Calculated properties

V$_5$P$_3$ (P6$_3$/mcm), C incorporated on the P sublattice ($\mathrm{C_{P}}$), on 1 of 12 sublattice sites by HSE06 => N(E) within ~0.4 eV of E$_F$ 0.526 states/eV per atom
MgZnIn$_2$As$_2$Se$_2$ (Pm) by HSE06 => theoretical E$_g$ 1.18 eV
Gd2S3-type Y$_2$O$_3$ (Pnma) by GW (G0W0 from PBE) => theoretical E$_g$ 4.15 eV; vs experimental value: Y2O3 (Ia-3): band gap = 5.6 eV (approximate value)
Zr$_6$CN$_2$ (P-31m) by GGA-PBEsol (remark: without LO-TO splitting) => highest-frequency Γ mode without LO–TO splitting 577 cm⁻¹
cubic Mn$_7$CdO$_{12}$, neutral antisite Cd on the Mn sublattice ($\mathrm{Cd_{Mn}}$) (6-fold site), vs. pure elements, 40 atoms/cell by GGA-PBEsol => formation enthalpy 2.07 eV
LaLuO$_3$ (C2/m) by GGA-PBEsol => average volume per atom 14.4 Å³ per atom
(110) CdSbO$_2$Cl surface (P2$_1$/m), 13.2-Å-thick slab by LDA => ionization potential 6.59 eV
(100) CuIrS$_2$ surface (C2/m), 11.7-Å-thick slab by HSE06 => ionization potential 4.50 eV
Ni3Fe (P63/mmc), (0001) surface, 6.0 Å film by GGA-PBEsol => E$_{vac}$ − E$_F$ 5.21 eV
Rh$_2$P$_2$SeS (P2$_1$) by LDA => theoretical E$_g$ 1.24 eV
Ga$_2$GeO$_5$ (Pnnm) by r²SCAN => E$_{form}$ -1.97 eV per atom
(001) monoclinic PbSeO$_4$ surface, 10.5-Å-thick slab by HISS+SOC => ionization potential 9.09 eV
(11-20) trigonal K$_2$SiH$_6$ surface, 10.6-Å-thick slab by MS1 (remark: doubtful: it includes the strain energy of another functional's geometry) => surface energy σ 0.40 J/m²
Pd$_9$NiIn$_2$ (P4/mmm), Fe incorporated on the Pd sublattice ($\mathrm{Fe_{Pd}}$) (site 3 of 4), on 1 of 18 sublattice sites by HSE06 (remark: doubtful: it includes the strain energy of another functional's geometry) => ΔE$_{sub}$ -0.23 eV
In$_3$Al$_3$P$_5$As (Pmm2), neutral P vacancy defect ($\mathrm{Vac_{P}}$) (site 3 of 5), vs. pure elements, 24 atoms/cell by rSCAN (remark: doubtful: it includes the strain energy of another functional's geometry) => formation enthalpy 4.45 eV
(0001) Sc$_4$Pd$_2$Al surface (R-3m), 7.3-Å-thick slab by r²SCAN => mean distance to the closest neighbouring atom 2.797 angstrom, geometric slab thickness excluding atomic radii 5.671 angstrom, shortest interatomic distance 2.769 angstrom
Ti$_2$Ni$_9$Zn (P4/mmm), neutral antisite Ti on the Zn sublattice ($\mathrm{Ti_{Zn}}$), supercell size: 48 atoms by r²SCAN => spin polarization near E$_F$ -31.55 %
Ti$_8$CN$_3$ (P-4m2), neutral Ti vacancy defect ($\mathrm{Vac_{Ti}}$) (site 3 of 4), supercell size: 24 atoms by r²SCAN => N(E) within ~0.4 eV of E$_F$ 0.617 states/eV per atom
Sr$_2$SnO$_4$ (P4$_2$/ncm), Na incorporated on the Sn sublattice ($\mathrm{Na_{Sn}}$), on 1 of 4 sublattice sites by GGA-PBEsol => net μ$_{spin}$ per cell 3 Bohr magnetons, largest single-site spin moment (m$_{max}$) 0.556 Bohr magnetons
RbCrC$_2$O$_6$ (R-3), Ge incorporated on the C sublattice ($\mathrm{Ge_{C}}$), on 1 of 8 sublattice sites by HSE06 => theoretical widest band gap in the vicinity of the Fermi level 4.204 eV, theoretical energy gap between occupied and unoccupied states 4.204 eV, net μ$_{spin}$ per cell 12 Bohr magnetons, largest single-site spin moment (m$_{max}$) 2.651 Bohr magnetons
(001) Zr$_3$NbN$_3$ surface (Cmcm), 11.5-Å-thick slab by r²SCAN => surface energy σ 1.69 J/m²
ZrCuAl$_2$ (C2/m), Ta incorporated on the Zr sublattice ($\mathrm{Ta_{Zr}}$) (16-fold site), on 1 of 9 sublattice sites by BEEF-vdW => N(E) within ~0.4 eV of E$_F$ 0.307 states/eV per atom
(110) IrRh surface (Pmmn), 8.8-Å-thick slab by GGA-PBEsol => N(E) within ~0.2 eV of E$_F$ 1.271 states/eV per atom
TaNbCrRu (P4mm), (110) surface, 4.4 Å film by MS-PBEl => net magnetization 0.48 Bohr magnetons per atom